crystal & symmetry & case & functional & result \\
\hline
Y$_{2}$PtNi$_{3}$Si$_{4}$ & P-4m2 & Si-site Bi (site 1 of 3), substituted fraction x = 1/16 & optB88-vdW & density of electronic states g(E) within roughly 0.4 eV on either side of the Fermi level 0.487 states/eV per atom \\
BaAuIn2Ge & I4mm & - & PET-OMAD-S (machine-learned potential) & lowest zone-centre optic mode frequency (negative when imaginary) 54.75 cm^-1 \\
(11-20)-oriented Ni$_{2}$CuAl$_{5}$ surface & R3m & 6.9 Å slab & OFR2 & work function Φ 4.3 eV \\
YNi2B2C & I4/mmm & - & GGA-PBEsol & density of electronic states g(E) within roughly 0.2 eV on either side of the Fermi level 0.476 states/eV per atom \\
(100)-oriented MnFe$_{3}$Co surface & Imm2 & 3.6 Å slab & PBEsol+DMFT & highest long-lived on-site d-electron moment in the paramagnetic (PM) phase 3.765 μB; max. instantaneous d moment 3.876 μB \\
(100)-oriented Ti$_{2}$Nb$_{3}$Ru$_{5}$ surface & C2/m & 19.4 Å slab & optB88-vdW & density of electronic states g(E) within roughly 0.2 eV on either side of the Fermi level 0.745 states/eV per atom \\
Sc$_{4}$AsSb$_{2}$Bi & P2/m & neutral Sb monovacancy (site 2 of 2), simulation box of 32 atoms & LDA & density of electronic states g(E) within roughly 0.4 eV on either side of the Fermi level 0.320 states/eV per atom \\
TiV$_{2}$Ir & F-43m & - & r2SCAN+rVV10 & density of electronic states g(E) within roughly 0.4 eV on either side of the Fermi level 0.811 states/eV per atom \\